Calculated properties

[r2SCAN+rVV10] vacuum-separated ZrO2 (001) slab containing 6 cation planes and constructed from the non-centrosymmetric orthorhombic structure (space group Pca2_1), polar axis c, 1×2 cell, with 2 × (OH⁻ added on the positive face and H⁺ added on the negative face), doped with 1 Nb for Zr and 1 N for O per 53 Å² cell, dopants in the outermost cation layer at the polarization's negative face (remark: not checked against measurements): average effective coordination number (ECN) of niobium atoms = 3.9, average Nb bond length = 1.883 Å, average Bader charge of Nb = 2.70 e, mean number of cations bound to NH2 = 2, mean bond length of NH2 = 2.33 Å, mean Bader charge of NH2 = -0.64 e